Simulation summary

crystal  case  method  remark  result
a-Si$_3$N$_4$ slab terminated by NH$_2$ (4.3 nm⁻²) and NH (4.3 nm⁻²)  reaction N-H* + Mo(NtBu)2(NMe2)2 → N-Mo(NtBu)2(NMe2)* + HNMe2 (Mo(NtBu)2(NMe2)2 = bis(tert-butylimido)bis(dimethylamido)molybdenum) at a full inhibitor layer of acetic acid (bound by AcOH + NH2* → C2H3O2* + NH3; 4.3 per nm²), less one molecule per cell,, 1.16 nm² cell, gas at 10 Pa  transition-state theory on optB88-vdW//r2SCAN+rVV10  not checked against measurements; an unconfirmed saddle; its edge-sharing tetrahedra may be unusually reactive; one patch of a glass that a learned potential made; the slab has a lower form; with estimated vibrations  Arrhenius activation energy at 250 °C, relative to the adsorbed state 1.63 eV; log10(k/s⁻¹) from the adsorbed state at 250 °C -6.4; log10 of the reverse rate constant in s⁻¹ at 250 °C 9.8; log10 of the reaction probability at 250 °C -15.0
SiOCH, modeled as methylated amorphous SiO$_2$ with 2.8 Si-CH$_3$ and 1.4 OH per nm²  reaction O-H* + Si2Cl6 → O-Si(SiCl3)Cl2* + HCl, 1.45 nm² cell, gas at 10 Pa  transition-state theory on ωB97M-V//r2SCAN+rVV10  r2SCAN+rVV10 missed its lab check on sticking probabilities; one patch of a glass that a learned potential made; the slab may have a lower form  Arrhenius activation energy at 250 °C, relative to the adsorbed state 0.83 eV; log10(k/s⁻¹) from the adsorbed state at 250 °C 3.0; log10 of the reverse rate constant in s⁻¹ at 250 °C 0.0; log10 of the reaction probability at 250 °C -9.1
bare W(110) slab  reaction [C2H3O2]* + HfCp2Me2 → Me* + [C2H3O2]Hf(C5H5)2Me* (HfCp2Me2 = bis(cyclopentadienyl)dimethylhafnium) at a full inhibitor layer of acetic acid (bound by AcOH → C2H3O2* + ½ H2; 7.4 per nm²), less one molecule per cell,, 1.48 nm² cell, gas at 10 Pa  transition-state theory on rev-vdW-DF2//r2SCAN+rVV10  not checked against measurements; from a constrained structure, not a true saddle; with estimated vibrations  Arrhenius activation energy at 250 °C, relative to the adsorbed state 3.88 eV; log10(k/s⁻¹) from the adsorbed state at 250 °C -27.4; log10 of the reaction probability at 250 °C -42.4
amorphous HfO$_2$ with 6.7×10¹⁴ OH/cm²  reaction [C2H5O]* + HfI4 → I* + [C2H5O]HfI3 at a full inhibitor layer of ethanol (bound by EtOH + OH* → C2H5O* + H2O; 5.9 per nm²), less one molecule per cell,, 1.19 nm² cell, gas at 10 Pa  transition-state theory on ωB97M-V//r2SCAN+rVV10  not checked against measurements; a lower path may exist; from a constrained structure, not a true saddle; one patch of a glass that a learned potential made; the top may be a constrained point on the way into the layer; with estimated vibrations  Arrhenius activation energy at 250 °C, relative to the adsorbed state 0.62 eV; log10(k/s⁻¹) from the adsorbed state at 250 °C 6.1; log10 of the reaction probability at 250 °C -3.8
bare TiN(100) surface  reaction Si2Cl6 → SiCl3* + SiCl3*, 1.16 nm² cell, gas at 10 Pa  transition-state theory on optB88-vdW//r2SCAN+rVV10  r2SCAN+rVV10 missed its lab check on sticking probabilities; the adsorbed molecule has a nearly broken bond; with estimated vibrations  Arrhenius activation energy at 250 °C, relative to the adsorbed state 0.58 eV; log10(k/s⁻¹) from the adsorbed state at 250 °C 7.2; log10 of the gross forward rate per site in s⁻¹ at 250 °C, not corrected for the reverse reaction 4.1
amorphous Al2O3 with 7.2 OH per nm²  reaction [C6H6N]* + WCl5 → Cl* + [C6H6N]WCl4 at a full inhibitor layer of aniline (bound by aniline + OH* → C6H6N* + H2O; 4.5 per nm²), less one molecule per cell,, 1.11 nm² cell, gas at 10 Pa  transition-state theory on r2SCAN+rVV10  not checked against measurements; one patch of a glass that a learned potential made; the slab has a lower form; with estimated vibrations  Arrhenius activation energy at 400 °C, relative to the adsorbed state 0.52 eV; log10 of the prefactor of the reaction from the adsorbed state in s⁻¹ at 400 °C 10.8; log10(k/s⁻¹) from the adsorbed state at 400 °C 6.9; log10 of the reaction probability at 400 °C -5.7
bare Ru(0001)  reaction Ru(EtCp)2 → C14H17Ru* + H* (by C-H scission; Ru(EtCp)2 = bis(ethylcyclopentadienyl)ruthenium) at a full inhibitor layer of methanethiol (bound by MeSH → CH3S* + ½ H2; 6.3 per nm²), less one molecule per cell,, 1.57 nm² cell, gas at 10 Pa  transition-state theory on rev-vdW-DF2//r2SCAN+rVV10  not checked against measurements; with estimated vibrations  Arrhenius activation energy at 250 °C, relative to the adsorbed state 1.00 eV; log10(k/s⁻¹) from the adsorbed state at 250 °C 3.2; log10 of the reverse rate constant in s⁻¹ at 250 °C 8.4; log10 of the reaction probability at 250 °C -9.6